First-principles data

B3LYP-D4/C-PCM run on the third transition state in the aqueous cleavage of the Si-F bond of Si(OSiH3)3-F (a cluster model of fluorinated SiO2) by water (helped by NH3), 3 further explicit waters, etchant at 1 mol/L, associative path; at this point: Si-F breaks finished: d(Si–F) for the bond to the leaving group = 2.221 Å, imaginary-mode frequency νi (magnitude) = 139 cm-1
B3LYP-D4/C-PCM run on third transition state in the aqueous cleavage of the Si-F bond of Si(OSiH3)(OH)2-F (a cluster model of fluorinated SiO2) by acid hydrolysis with H3O⁺, 3 further explicit waters, etchant at 1 mol/L, associative path; at this point: Si-F breaks and H transfer finished: d(Si–F) for the bond to the leaving group = 2.176 Å, imaginary-mode frequency νi (magnitude) = 223 cm-1
ωB97X-D3(BJ) run on the transition state of the gas-phase ligand exchange WF6 + SiH(CH3)3 → WHF5 + SiF(CH3)3, singlet path finished: length of the forming Si–F bond = 1.96 Å, Mayer bond order of the forming Si-F bond = 0.43
ωB97X-D3(BJ) run on gaseous SiF2(OtBu)⁻, singlet, anion of: (tert-butoxo)difluorosilicon finished: center-to-ligand Si-F separation = 1.689 Å, R_Si–O = 1.715 Å, θ_F-Si-F = 95 °, narrowest F–Si–O angle = 99 °, maximum F–Si–O valence angle = 100 °